Formula  Symmetry  System  Theory  Remark  Result
TaPt4  I4/m  (110) surface, 13.3 Å film  DFT (r2SCAN)  -  average nearest-neighbor distance 2.714 Å; slab thickness between the outermost nuclei 12.12 Å; shortest interatomic distance d_min 2.668 Å
As4 Ru6 Y1  No. 187  silicon at the arsenic position (9-fold site), 1 of 12 replaced  DFT (PBEsol)  -  N(E) within ~0.4 eV of EF 0.603 states/eV per atom
C1 Hf1 Nb1 S1  No. 187  (11-20) surface, t_film = 5.0 Å  DFT (r2SCAN)  -  surface energy per unit area 2.18 J/m²
O6 Ta2 W1  No. 12  -  DFT (PBEsol)  -  theoretical bandgap energy 0.00 eV
Ru5 Ta2 V1  No. 55  neutral vacancy on the vanadium sublattice, supercell size: 32 atoms, reference: pure elements  DFT (PBEsol)  -  ΔEf 3.43 eV
Ag5 Ga4  No. 139  (110) surface, t_film = 14.0 Å  MS1  -  workfunction 4.33 eV
Ga2Al2BAs5  R3m  neutral Ga vacancy (site 2 of 2), 40-atom cell  hybrid DFT (HSE06)  -  theoretical occupied-unoccupied gap 0.000 eV
Pd1 Pt1 Si2  No. 11  (010) surface, t_film = 7.1 Å  DFT (r2SCAN)  -  theoretical bandgap energy 0.00 eV
Ge4 Mo1 Ti1  No. 12  scandium at the titanium position, 1 of 6 replaced  DFT (PBEsol)  -  substitution energy 0.26 eV
Ta5Ru  C2/m  -  OFR2  doubtful: it includes the strain energy of another functional's geometry  ΔEf -0.20 eV per atom
N1 Ti1 Zr2  No. 194  (11-20) surface, t_film = 4.8 Å  PET-OMat-S (machine-learned potential)  -  surface energy per unit area 1.75 J/m²
Ga2 Sc2 Zr1  No. 127  (101) surface, t_film = 12.3 Å  DFT (r2SCAN)  doubtful: the cells may differ in a second way, such as a distortion that only some of them made, so their differences needn't come from the stated change  N(E) within ~0.2 eV of EF 0.997 states/eV per atom
I1 O6 Pb1 Sc1  No. 149  (11-20) surface, t_film = 8.1 Å  DFT (r2SCAN)  -  surface energy per unit area 1.07 J/m²
In1 Li2 Sb1 Se4  No. 119  (100) surface, t_film = 11.1 Å  PET-MAD-S 1.6 (machine-learned potential)  -  surface energy per unit area 0.17 J/m²
Na3Tl2Br5  C2/m  (100) surface, 6.3 Å film  hybrid DFT (HSE06)  -  average nearest-neighbor distance 2.861 Å; slab thickness between the outermost nuclei 4.470 Å; shortest interatomic distance d_min 2.690 Å
Pd5 Pt3 Ru1  No. 44  -  vdW-DF2  -  theoretical bandgap energy 0.00 eV
Sr3Au6Zn3Al2Ga  F222  -  PET-OMat-S (machine-learned potential)  -  isotropic shear modulus μ (Hill approximation) 13.88 GPa; Young's modulus E in the Hill approximation 38.80 GPa; largest normal-mode wavenumber at the simulation cell's Brillouin-zone center 230.6 cm⁻¹; mixing energy relative to SrAu2ZnGa and SrAu2ZnAl in the I-4m2 structure -1.486 meV/atom; Poisson's ratio (Hill) 0.397; longitudinal wave velocity of the polycrystalline aggregate 3.034 km/s
Br6 Re1 Tl2  No. 12  -  OFR2  not the ground state  maximum spin magnetic moment on a single atom 2.336 μB
Cu2 O3 Zn1  No. 59  (100) surface, t_film = 7.8 Å  DFT (r2SCAN)  -  theoretical direct gap Eg,dir 0.289 eV
Al3 Ni2 V1  No. 123  neutral vacancy on the aluminum sublattice (14-fold site), 24-atom simulation cell  PBEsol+DMFT  -  largest long-lived d-shell local moment in the paramagnetic state 0.358 μB; maximum equal-time d-shell moment 1.900 μB
Ni1 Pd2 Si4  No. 12  -  SG4  -  N(E) within ~0.4 eV of EF 0.364 states/eV per atom
In1 Mn1 Sn1  No. 127  -  MACE-MPA-0 (machine-learned potential)  -  bulk elastic modulus 47 GPa
Ba1 Cu2 Ge1  No. 12  -  PBEsol+D3(BJ)  -  N(E) within ~0.4 eV of EF 0.438 states/eV per atom
Mg1 Sn4 Te5  No. 12  neutral vacancy on the tellurium sublattice (site 2 of 3), supercell size: 30 atoms, reference: pure elements  hybrid DFT (HSE06)  doubtful: it includes the strain energy of another functional's geometry  ΔEf 2.11 eV
Ge2 Ir2 Nd1  No. 129  -  PET-OMat-S (machine-learned potential)  -  V/N 18.6 Å³ per atom
La2 O5 Te2 Zr2  No. 139  -  DFT (r2SCAN)  -  electron effective mass 0.81 m0
In1 La2  No. 62  (010) surface, t_film = 5.5 Å  r2SCAN+SOC  -  N(E) within ~0.2 eV of EF 1.400 states/eV per atom
F3 Ir2 O2  No. 15  -  DFT (r2SCAN)  -  cell length a 12.51 Å; unit cell dimension b 4.668 Å; c lattice constant 5.499 Å; crystal density 9.921 g/cm^3; average nearest-neighbor distance 1.981 Å; interaxial angle β in the conventional cell 99.36 degrees
Co3Pd  -  (0001) film, about 8 Å thick, with Cu for the outermost Pd  PBEsol+SOC  -  magnetic moment 1.36 μ_B/atom
Mg3N2  R-3c  (11-20) surface, 10.8 Å film  DFT (PBEsol)  -  surface energy per unit area 1.63 J/m²
L12 VRh3  -  molybdenum at the vanadium position, 1 of 8 replaced  hybrid DFT (HSE06)  -  N(E) within ~0.4 eV of EF 0.429 states/eV per atom
Mg1 N1 Y3  No. 167  -  SevenNet-l3i5 (machine-learned potential)  doubtful  lowest zone-center optical phonon frequency (negative if imaginary) 22.76 cm⁻¹